DFT results

1. GaIn3Se2S2 (No. 156), neutral V_{In} (site 5 of 6), 48-atom supercell, elemental reference states: DFT-LDA (remark: doubtful: it includes the strain energy of another functional's geometry) energy of formation 3.4 eV
2. Zr5Hf4Mg (No. 123), neutral V_{Hf} (site 2 of 2), 40-atom supercell, elemental reference states: GGA-PBEsol energy of formation 2.1 eV
3. Sc5In2Al (I4/mmm), neutral Sc interstitial, 32-atom cell, from the pure elements: GGA-PBEsol energy of formation 2.0 eV
4. HgCuAgGeTe4 (No. 82), neutral Ge_{Ag}, 32-atom supercell, elemental reference states: GGA-PBEsol energy of formation 1.2 eV
5. Ga8RhSc2 (No. 65), neutral V_{Ga} (site 3 of 3), 33-atom supercell, elemental reference states: rev-vdW-DF2 (remark: doubtful: it includes the strain energy of another functional's geometry) energy of formation 1.2 eV
6. La5Ca3Se8 (No. 166), neutral V_{Se} (next to 3 Ca and 3 La), 32-atom supercell, elemental reference states: PBEsol+D3(BJ) (remark: doubtful: it includes the strain energy of another functional's geometry) energy of formation 5.0 eV
7. CoCl3, neutral Cl_{Co} in a sheet, 32-site supercell, μ_Cl at the Cl-rich limit: r²SCAN (remark: doubtful: it includes the strain energy of another functional's geometry) energy of formation 2.6 eV
8. Zn3Cd4S6Se (No. 160), neutral V_{Cd} (site 2 of 4), 42-atom supercell, elemental reference states: r²SCAN energy of formation 4.2 eV
9. Al2Pt7CaBa2 (No. 166), neutral V_{Al}, 48-atom supercell, elemental reference states: PET-OMat-S (machine-learned potential) energy of formation 2.5 eV
10. ZnCdS2 (No. 115), neutral O_{i}, 32-atom supercell, elemental reference states: GGA-PBEsol energy of formation 0.1 eV
11. GaIn2AsSb2 (No. 115), neutral Ga_{In} (site 1 of 2), 24-atom supercell, elemental reference states: MACE-MPA-0 (machine-learned potential) energy of formation -0.1 eV
12. Ga8N7P (No. 8), neutral V_{N} (site 1 of 5), 32-atom supercell, elemental reference states: r2SCAN+rVV10 energy of formation 3.2 eV
13. Hg2Cd4S3Te3 (No. 1), neutral V_{Cd} (site 1 of 4), 24-atom supercell, elemental reference states: PET-OMat-S (machine-learned potential) energy of formation 2.4 eV
14. IrTaO4 (No. 12), neutral Ir_{Ta}, 48-atom supercell, elemental reference states: TPSS (remark: doubtful: it includes the strain energy of another functional's geometry) energy of formation 8.5 eV
15. Ca6ZnAl (C2/m), neutral Al vacancy, 32-atom cell, from the pure elements: HSE (remark: doubtful: it includes the strain energy of another functional's geometry) energy of formation 1.0 eV
16. Pb5SSe2Te2 (No. 71), neutral Se_{Pb} (next to 2 S and 4 Te), 30-atom supercell, elemental reference states: optB88-vdW (remark: doubtful: it includes the strain energy of another functional's geometry) energy of formation 1.7 eV
17. NiCu4 (I4/mmm), neutral Ni vacancy, 25-atom cell, Ni-rich: r²SCAN (remark: doubtful: the cells may be in different spin or electronic states, so their differences needn't come from the stated change) energy of formation 1.1 eV
18. Ga2Al6As5Sb3 (Cm), neutral Sb vacancy (site 1 of 3), 48-atom cell, from the pure elements: r²SCAN energy of formation 3.3 eV
19. SnHfSSe3, neutral S_{Sn} in a sheet, 24-atom supercell, elemental reference states: GGA-PBEsol energy of formation 1.9 eV
20. RhZrAs (No. 157), neutral V_{As} (next to 3 Rh and 6 Zr), 27-atom supercell, elemental reference states: HSE (remark: doubtful: it includes the strain energy of another functional's geometry) energy of formation 4.4 eV
21. rock-salt ScP, neutral V_{P}, 32-site supercell, μ_P at the P-rich limit: GGA-PBEsol energy of formation 2.9 eV
22. Zn13Au3 (No. 38), neutral V_{Zn} (site 1 of 7), 32-site supercell, μ_Zn at the Zn-rich limit: r²SCAN (remark: doubtful) energy of formation 0.1 eV
23. Cd5Mg2STe6 (No. 8), neutral V_{Cd} (site 5 of 5), 28-atom supercell, elemental reference states: GGA-PBEsol (remark: doubtful) energy of formation 2.9 eV
24. Pt2Sn2SSe7 (No. 1), neutral S_{Sn}, 36-atom supercell, elemental reference states: vdW-DF2 (remark: doubtful: it includes the strain energy of another functional's geometry) energy of formation 1.3 eV